According to r2SCAN with a full core hole, an O atom (neighbours Ga at 1.87 Å (which has 4 O), Zn at 1.90 Å (3 O), Zn at 1.99 Å (4 O), In at 2.36 Å (5 O); 2.94 Å from the defect) at an O vacancy (charge +2; the missing O was bonded to 1 Ga and 2 Zn; nearest metals Zn at 2.6 Å, Zn at 2.8 Å, Zn at 2.9 Å, Ga at 2.9 Å and Ga at 3.5 Å) in amorphous InGaZnO4 (remark: such values missed their lab check; a learned potential made the glass) has a shift of the onset of the O K-edge absorption (relative to the same atom without the defect) of 0.23 eV and a shift of the centroid of the O K-edge absorption (relative to the same atom without the defect) of 0.00 eV.
At the r2SCAN with half a core hole level, an O atom (neighbours In at 2.09 Å (which has 6 O), In at 2.11 Å (6 O), In at 2.24 Å (5 O), In at 2.26 Å (6 O); 3.19 Å from the defect) at an O vacancy (charge +2; the missing O was bonded to 1 In and 2 Ga; nearest metals Ga at 1.9 Å, In at 2.5 Å, Ga at 2.7 Å, In at 3.4 Å and Ga at 3.5 Å) in amorphous In-Ga oxide (In:Ga = 1:1) (remark: such values missed their lab check; a learned potential made the glass; includes a lasting rearrangement of the glass) shows a shift of the onset of the O K-edge absorption (relative to the same atom without the defect) of 0.22 eV and a shift of the centroid of the O K-edge absorption (relative to the same atom without the defect) of 0.27 eV.
At the r2SCAN with half a core hole level, an O atom (neighbours Zn at 1.84 Å (which has 3 O), Zn at 1.92 Å (4 O), Zn at 2.01 Å (4 O), Zn at 2.12 Å (5 O); 2.83 Å from the defect) at an O vacancy (charge +2; the missing O was bonded to 2 In and 1 Zn; nearest metals In at 2.3 Å, Zn at 2.3 Å, In at 2.7 Å, Zn at 2.8 Å and Zn at 2.9 Å) in amorphous InZnO_x (In/Zn = 1/3) (remark: such values missed their lab check; a learned potential made the glass) shows a shift of the onset of the O K-edge absorption (relative to the same atom without the defect) of -0.71 eV and a shift of the centroid of the O K-edge absorption (relative to the same atom without the defect) of -0.26 eV.
At the r2SCAN with half a core hole level, an O atom (neighbours Zn at 1.98 Å (which has 5 O), Ga at 2.01 Å (5 O), In at 2.18 Å (5 O), In at 2.25 Å (5 O); 2.79 Å from the defect) at an O vacancy (charge +2; the missing O was bonded to 3 In; nearest metals In at 2.3 Å, In at 2.5 Å, In at 2.7 Å, Ga at 3.3 Å and Ga at 3.9 Å) in amorphous In-Ga-Zn oxide (In:Ga:Zn = 1:2:1) (remark: such values missed their lab check; a learned potential made the glass) shows a shift of the onset of the O K-edge absorption (relative to the same atom without the defect) of -1.22 eV and a shift of the centroid of the O K-edge absorption (relative to the same atom without the defect) of -0.40 eV.
According to r2SCAN with half a core hole, an O atom (neighbours Zn at 1.92 Å (which has 4 O), Zn at 2.08 Å (4 O), In at 2.14 Å (5 O), In at 2.15 Å (5 O); 3.33 Å from the defect) at an O vacancy (charge +2; the missing O was bonded to 3 In and 1 Zn; nearest metals Zn at 2.1 Å, In at 2.2 Å, In at 2.8 Å, In at 2.9 Å and Ga at 3.1 Å) in a-In–Ga–Zn–O with cation ratio In:Ga:Zn = 2:1:1 (remark: such values missed their lab check; a learned potential made the glass; includes a lasting rearrangement of the glass) has a shift of the onset of the O K-edge absorption (relative to the same atom without the defect) of 0.20 eV and a shift of the centroid of the O K-edge absorption (relative to the same atom without the defect) of 0.02 eV.
At the LAK with a full core hole on r2SCAN geometries level, an O atom (neighbours In at 2.10 Å (which has 5 O), In at 2.10 Å (5 O), In at 2.10 Å (5 O); 3.16 Å from the defect) at an O vacancy (charge +2; the missing O was bonded to 3 In; nearest metals In at 2.1 Å, In at 2.1 Å, In at 2.3 Å, In at 3.5 Å and In at 3.6 Å) in amorphous In2O3 (remark: such values missed their lab check; a learned potential made the glass; includes a lasting rearrangement of the glass) shows a shift of the onset of the O K-edge absorption (relative to the same atom without the defect) of -0.03 eV and a shift of the centroid of the O K-edge absorption (relative to the same atom without the defect) of -0.07 eV.
At the LAK with a full core hole on r2SCAN geometries level, an O atom (of a hydroxyl; neighbours Zn at 2.02 Å (which has 4 O), In at 2.21 Å (6 O), Zn at 2.26 Å (5 O); H at 0.970 Å; 0.97 Å from the defect) at interstitial H (charge +1; as a hydroxyl; nearest metals Zn at 2.5 Å, Zn at 2.7 Å, Zn at 2.8 Å, In at 2.9 Å and Ga at 3.6 Å) in a-In–Ga–Zn–O with cation ratio In:Ga:Zn = 4:2:3 (remark: such values missed their lab check; a learned potential made the glass) shows a shift of the onset of the O K-edge absorption (relative to the same atom without the defect) of 1.99 eV and a shift of the centroid of the O K-edge absorption (relative to the same atom without the defect) of 0.73 eV.
At the r2SCAN with a full core hole level, an O atom (neighbours Ga at 1.83 Å (which has 4 O), Zn at 2.02 Å (4 O), In at 2.22 Å (5 O), In at 2.41 Å (6 O); 3.08 Å from the defect) at an O vacancy (charge +2; the missing O was bonded to 2 In, 1 Ga and 1 Zn; nearest metals Zn at 2.1 Å, In at 2.5 Å, In at 2.5 Å, Ga at 2.7 Å and In at 3.5 Å) in a-In–Ga–Zn–O with cation ratio In:Ga:Zn = 3:1:1 (remark: such values missed their lab check; a learned potential made the glass; includes a lasting rearrangement of the glass) shows a shift of the onset of the O K-edge absorption (relative to the same atom without the defect) of 0.27 eV and a shift of the centroid of the O K-edge absorption (relative to the same atom without the defect) of -0.22 eV.
According to r2SCAN with a full core hole, an O atom (neighbours Ga at 1.89 Å (which has 3 O), Zn at 1.98 Å (4 O), Zn at 2.06 Å (5 O), Zn at 2.08 Å (5 O); 2.72 Å from the defect) at an O vacancy (charge 0; the missing O was bonded to 3 Ga; nearest metals Ga at 1.4 Å, Ga at 1.6 Å, Ga at 3.3 Å, Zn at 3.3 Å and Zn at 3.3 Å) in amorphous In-Ga-Zn oxide (In:Ga:Zn = 1:3:2) (remark: such values missed their lab check; a learned potential made the glass) has a shift of the onset of the O K-edge absorption (relative to the same atom without the defect) of -0.30 eV and a shift of the centroid of the O K-edge absorption (relative to the same atom without the defect) of 0.14 eV.
According to r2SCAN with half a core hole, an O atom (neighbours Zn at 2.01 Å (which has 4 O), In at 2.11 Å (5 O), In at 2.17 Å (7 O), In at 2.30 Å (6 O); 2.51 Å from the defect) at an O vacancy (charge +2; the missing O was bonded to 2 In and 1 Zn; nearest metals Zn at 2.0 Å, In at 2.4 Å, In at 2.5 Å, In at 3.4 Å and In at 3.5 Å) in a-In–Ga–Zn–O with cation ratio In:Ga:Zn = 5:1:3 (remark: such values missed their lab check; a learned potential made the glass) has a shift of the onset of the O K-edge absorption (relative to the same atom without the defect) of -0.01 eV and a shift of the centroid of the O K-edge absorption (relative to the same atom without the defect) of -0.15 eV.
At the r2SCAN with a full core hole level, a hydroxyl's O at interstitial H (charge +1) in a-In–Ga–Zn–O with cation ratio In:Ga:Zn = 1:1:4 (remark: such values missed their lab check; a learned potential made the glass; some sites include a lasting rearrangement of the glass) shows a shift of the onset of the O K-edge absorption (relative to the same atom without the defect, mean over the 3 sites where it's bonded to 1 Ga and 2 Zn) of 1.75 eV, a shift of the onset of the O K-edge absorption (relative to the same atom without the defect, mean over the 4 sites where it's bonded to 1 In and 2 Zn) of 1.94 eV, a shift of the onset of the O K-edge absorption (relative to the same atom without the defect, mean over the 3 sites where it's bonded to 3 Zn) of 1.82 eV, a shift of the centroid of the O K-edge absorption (relative to the same atom without the defect, mean over 15 sites) of 0.94 eV, a shift of the centroid of the O K-edge absorption (relative to the same atom without the defect, lowest of 15 sites) of 0.41 eV and a shift of the centroid of the O K-edge absorption (relative to the same atom without the defect, highest of 15 sites) of 1.45 eV.
According to r2SCAN with a full core hole, an O atom (of a hydroxyl; neighbours Zn at 1.96 Å (which has 4 O), Zn at 2.03 Å (5 O), Zn at 2.07 Å (5 O); H at 1.017 Å; 1.02 Å from the defect) at interstitial H (charge +1; as a hydroxyl; nearest metals Zn at 2.2 Å, Zn at 2.4 Å, Zn at 2.5 Å, In at 2.6 Å and In at 2.7 Å) in amorphous InZnO_x (In/Zn = 1/1) (remark: such values missed their lab check; a learned potential made the glass; includes a lasting rearrangement of the glass) has a shift of the onset of the O K-edge absorption (relative to the same atom without the defect) of 1.87 eV and a shift of the centroid of the O K-edge absorption (relative to the same atom without the defect) of 0.91 eV.
According to r2SCAN with a full core hole, an O atom (neighbours Ga at 1.89 Å (which has 5 O), In at 2.16 Å (5 O), In at 2.22 Å (6 O), In at 2.25 Å (5 O); 3.89 Å from the defect) at an O vacancy (charge +2; the missing O was bonded to 1 In and 2 Ga; nearest metals Ga at 2.1 Å, In at 2.3 Å, Ga at 2.8 Å, In at 3.4 Å and Ga at 3.4 Å) in amorphous InGaO_x (In/Ga = 3/1) (remark: such values missed their lab check; a learned potential made the glass; includes a lasting rearrangement of the glass) has a shift of the onset of the O K-edge absorption (relative to the same atom without the defect) of -0.09 eV and a shift of the centroid of the O K-edge absorption (relative to the same atom without the defect) of -0.26 eV.
According to r2SCAN with half a core hole, an O atom (neighbours In at 2.02 Å (which has 5 O), In at 2.04 Å (5 O), In at 2.15 Å (4 O); 3.19 Å from the defect) at an O vacancy (charge 0; the missing O was bonded to 2 In and 1 Ga; nearest metals In at 1.7 Å, In at 1.8 Å, Ga at 2.2 Å, In at 3.6 Å and Zn at 3.8 Å) in a-In–Ga–Zn–O with cation ratio In:Ga:Zn = 10:1:1 (remark: such values missed their lab check; a learned potential made the glass; it may ionize in a larger cell) has a shift of the onset of the O K-edge absorption (relative to the same atom without the defect) of -0.54 eV and a shift of the centroid of the O K-edge absorption (relative to the same atom without the defect) of -0.03 eV.
At the LAK with a full core hole on r2SCAN geometries level, an O atom (neighbours Zn at 1.87 Å (which has 4 O), Zn at 1.92 Å (4 O), In at 2.12 Å (5 O); 3.22 Å from the defect) at an O vacancy (charge +2; the missing O was bonded to 1 In, 1 Ga and 2 Zn; nearest metals Zn at 2.4 Å, Zn at 2.4 Å, Ga at 2.6 Å, Zn at 3.3 Å and Ga at 3.4 Å) in a-In–Ga–Zn–O with cation ratio In:Ga:Zn = 1:1:2 (remark: such values missed their lab check; a learned potential made the glass; includes a lasting rearrangement of the glass) shows a shift of the onset of the O K-edge absorption (relative to the same atom without the defect) of -0.67 eV and a shift of the centroid of the O K-edge absorption (relative to the same atom without the defect) of -0.21 eV.
According to r2SCAN with half a core hole, an O atom (neighbours Ga at 1.90 Å (which has 4 O), Zn at 1.96 Å (3 O), Zn at 2.08 Å (4 O), In at 2.26 Å (5 O); 2.98 Å from the defect) at an O vacancy (charge +2; the missing O was bonded to 1 In and 2 Zn; nearest metals Zn at 2.2 Å, In at 2.6 Å, Zn at 2.9 Å, Zn at 3.2 Å and In at 3.2 Å) in a-In–Ga–Zn–O with cation ratio In:Ga:Zn = 3:1:2 (remark: such values missed their lab check; a learned potential made the glass) has a shift of the onset of the O K-edge absorption (relative to the same atom without the defect) of 0.26 eV and a shift of the centroid of the O K-edge absorption (relative to the same atom without the defect) of 0.02 eV.